When one impact of a neutral 15 eV Ar atom on initially bare Cu(111), after adding 9.1 Cl per nm² (incident along the normal, on a line that passes 0.84 Å from Cl 1.6 Å above the top and 0.17 Å from Cu 0.4 Å below the top, slab at 0 K, depths below the host's highest atom, negative above it) is calculated with r²SCAN molecular dynamics (remark: one trajectory, not a mean), the depth of the impinging particle after 53.9 fs of simulation time is -2.26 Å, the depth of the impinging particle after 70.5 fs of simulation time is -2.07 Å, the depth of the impinging particle after 102.9 fs of simulation time is -1.92 Å, the depth of the impinging particle after 145.6 fs of simulation time is -2.16 Å, the depth of the impinging particle after 203.7 fs of simulation time is -3.40 Å and the depth of the impinging particle after 257.3 fs of simulation time is -4.76 Å.

We ran r²SCAN molecular dynamics on one impact of a neutral 35 eV Ar atom on amorphous Al2O3 bearing F, in a rearranged configuration (normal incidence, aimed at a point 0.1 Å from the middle of the widest gap between the top atoms, trajectory passing 0.39 Å from Al 1.4 Å below the top and 1.55 Å from O 0.9 Å below the top, slab at 0 K, depth measured down from the host's highest atom, negative above it) (remark: one trajectory, not a mean; a learned potential made the glass) and found that its depth of the impinging particle after 1 fs of simulation time is -2.49 Å, its depth of the impinging particle after 6 fs of simulation time is -1.84 Å, its depth of the impinging particle after 11 fs of simulation time is -1.19 Å, its depth of the impinging particle after 16 fs of simulation time is -0.55 Å, its depth of the impinging particle after 22.4 fs of simulation time is 0.11 Å and its depth of the impinging particle after 43.4 fs of simulation time is 0.29 Å.

When one impact of a neutral 25 eV Ar atom on Si(100)(2×1)-H, one H per dimer atom, with Cl substituted for H at 6.8 nm⁻² (normal incidence, impact parameters 1.95 Å to Cl (1.9 Å above the surface) and 1.23 Å to Si (2.5 Å below), slab at 0 K, depth measured from the topmost host atom, positive inward) is calculated with r²SCAN molecular dynamics (remark: one trajectory, not a mean), the depth of the impinging particle after 39.2 fs of simulation time is -1.20 Å, the depth of the impinging particle after 45.9 fs of simulation time is -0.57 Å, the depth of the impinging particle after 66.5 fs of simulation time is 1.03 Å, the depth of the impinging particle after 118.3 fs of simulation time is 1.43 Å, the depth of the impinging particle after 328.3 fs of simulation time is 0.51 Å and the depth of the impinging particle after 487.3 fs of simulation time is -1.73 Å.

When one impact of a neutral 25 eV H atom on rearranged configuration of F- and NH-bearing amorphous Si3N4 (normal incidence, impact parameter 1.77 Å to H (0.7 Å above the top) and 1.30 Å to N (at the top), slab at 0 K, depths below the host's highest atom, negative above it) is calculated with r²SCAN molecular dynamics (remark: one trajectory, not a mean; a learned potential made the glass), the depth of the impinging particle after 0.1 fs of simulation time is -2.86 Å, the depth of the impinging particle after 1 fs of simulation time is -2.23 Å, the depth of the impinging particle after 2 fs of simulation time is -1.60 Å, the depth of the impinging particle after 2.9 fs of simulation time is -0.97 Å, the depth of the impinging particle after 3.8 fs of simulation time is -0.34 Å and the depth of the impinging particle after 4.8 fs of simulation time is 0.29 Å.

When one impact of a neutral 25 eV Xe atom on bare monoclinic HfO2(-111) slab (normally incident, aim offset 0.1 Å from the highest Hf atom, line passing O (at the top) at 1.69 Å and Hf (0.9 Å below the top) at 0.10 Å, slab 0 K, depth origin at the host's highest atom, increasing downward, negative above) is calculated with r²SCAN molecular dynamics (remark: one trajectory, not a mean), the depth of the impinging particle after 73.1 fs of simulation time is -0.87 Å, the depth of the impinging particle after 107.8 fs of simulation time is -1.44 Å, the depth of the impinging particle after 140.1 fs of simulation time is -2.03 Å and the depth of the impinging particle after 171.7 fs of simulation time is -2.62 Å.

We ran r²SCAN molecular dynamics on one impact of a neutral 25 eV Ar atom on GaN(0001), with three Cl for every four top Ga atoms (incident along the normal, aimed at a point 0.1 Å from the middle of the widest gap between the top atoms, on a line that passes 0.89 Å from Ga 0.1 Å below the top and 0.96 Å from N 0.7 Å below the top, slab at 0 K, depths below the host's highest atom, negative above it) (remark: one trajectory, not a mean) and found that its depth of the impinging particle after 40.8 fs of simulation time is -0.94 Å, its depth of the impinging particle after 42.7 fs of simulation time is -0.86 Å, its depth of the impinging particle after 77.6 fs of simulation time is -1.25 Å, its depth of the impinging particle after 116.9 fs of simulation time is -2.51 Å, its depth of the impinging particle after 155.8 fs of simulation time is -3.80 Å and its depth of the impinging particle after 195.1 fs of simulation time is -5.15 Å.

When one impact of a neutral 50 eV Ar atom on initially bare TiN(100), after adding 8.4 Cl per nm² (0° incidence, targeted 0.1 Å from the highest atom, which is Cl, passing 0.10 Å from Cl 2.2 Å over the top and 0.10 Å from Ti level with the top, 0 K slab, z positive into the surface from the host's highest atom) is calculated with r²SCAN molecular dynamics (remark: one trajectory, not a mean), the depth of the impinging particle after 45.4 fs of simulation time is -3.14 Å, the depth of the impinging particle after 70 fs of simulation time is -3.51 Å, the depth of the impinging particle after 94.6 fs of simulation time is -3.96 Å, the depth of the impinging particle after 119.5 fs of simulation time is -4.49 Å, the depth of the impinging particle after 164 fs of simulation time is -5.50 Å and the depth of the impinging particle after 186.5 fs of simulation time is -6.02 Å.

When one impact of a neutral 50 eV Ar atom on clean (110)-oriented tungsten surface (off-normal angle 30°, line of incidence missing the top W by 0.55 Å and W at 2.1 Å below the top by 0.63 Å, substrate at 0 K, z measured downward from the highest host atom, z < 0 above) is calculated with r²SCAN molecular dynamics (remark: one trajectory, not a mean), the depth of the impinging particle after 24.4 fs of simulation time is -1.23 Å, the depth of the impinging particle after 30.1 fs of simulation time is -1.38 Å, the depth of the impinging particle after 41.4 fs of simulation time is -2.20 Å, the depth of the impinging particle after 52.2 fs of simulation time is -3.06 Å, the depth of the impinging particle after 57.7 fs of simulation time is -3.49 Å and the depth of the impinging particle after 68.5 fs of simulation time is -4.36 Å.